Calculated properties

| formula | symmetry | system | theory | remark | E$_f$ [eV] |
|---|---|---|---|---|---|
| LiNbO3-type ZnPbO$_3$ | - | neutral point defect V$_{\mathrm{Pb}}$, 40 atoms per supercell, pure elements as reference | r2SCAN meta-GGA | - | 8.41 |
| Pb3SnTe4 | Cmmm | neutral Te vacancy (next to 5 Pb and 1 Sn), 32-atom cell, from the pure elements | BLYP | doubtful: it includes the strain energy of another functional's geometry | 1.74 |
| ordered PtS$_{0.25}$SeTe$_{0.75}$ | Pm | neutral point defect V$_{\mathrm{Pt}}$ (site 4 of 4), 24 atoms per supercell, pure elements as reference | MACE-MPA-0 (machine-learned potential) | doubtful: it includes the strain energy of another functional's geometry | 2.26 |
| Y$_2$Pt$_3$CuGe$_4$ | P$\bar{4}$m2 | neutral point defect Cu$_{\mathrm{Y}}$, 30 atoms per supercell, pure elements as reference | DFT (PBEsol) | - | 4.48 |
| GaAlTeSe | P3m1 | neutral Li interstitial, 48-atom cell, from the pure elements | r²SCAN+D3(BJ) | - | -0.10 |
| La$_2$NbO$_5$ | I4/m | neutral point defect F$_{\mathrm{i}}$, 32 atoms per supercell, pure elements as reference | r2SCAN meta-GGA | - | -1.61 |
| Mg3HgZn2Te6 | P3m1 | neutral Mg-on-Te antisite (site 4 of 6), 36-atom cell, from the pure elements | DFT (PBEsol) | doubtful | 4.53 |
| CsRbAg$_2$HfSe$_4$ | P2 | neutral point defect V$_{\mathrm{Rb}}$, 36 atoms per supercell, pure elements as reference | DFT (PBEsol) | - | 2.91 |
| Ni$_3$InSnSe$_2$ | R$\bar{3}$m | neutral point defect Sn$_{\mathrm{Ni}}$, 28 atoms per supercell, pure elements as reference | PET-OMat-S (machine-learned potential) | - | 2.30 |
| In4AlPSb4 | Cm | neutral Al-on-In antisite (site 4 of 4), 30-atom cell, from the pure elements | r2SCAN meta-GGA | - | -0.08 |
| LiFeO$_3$ | P1 | neutral point defect V$_{\mathrm{Fe}}$ (site 2 of 2), 30 atoms per supercell, pure elements as reference | r²SCAN+rVV10 | not the ground state; doubtful: it includes the strain energy of another functional's geometry | 10.41 |
| ordered Mg$_{1.5}$Zn$_{0.5}$SnO$_3$ | Pm | neutral point defect V$_{\mathrm{O}}$ (next to 1 Mg and 3 Sn), 24 atoms per supercell, pure elements as reference | vdW-DF2 | doubtful: it includes the strain energy of another functional's geometry | 4.31 |
| Sr2Pd6BSi | C2/m | neutral O interstitial, 30-atom cell, from the pure elements | MACE-MPA-0 (machine-learned potential) | - | -2.22 |
| MnHfF$_6$ | Fm$\bar{3}$m | neutral point defect Mn$_{\mathrm{Hf}}$, 32 atoms per supercell, pure elements as reference | r²SCAN+rVV10 | - | 6.92 |
| Sr$_2$Pt$_4$NiGe$_3$ | P$\bar{4}$m2 | neutral point defect Sr$_{\mathrm{i}}$, 30 atoms per supercell, pure elements as reference | DFT (PBEsol) | - | 1.54 |
| Al$_2$B$_4$PAs$_5$ | Cm | neutral point defect V$_{\mathrm{As}}$ (site 4 of 5), 36 atoms per supercell, pure elements as reference | vdW-DF3-opt2 | - | 2.20 |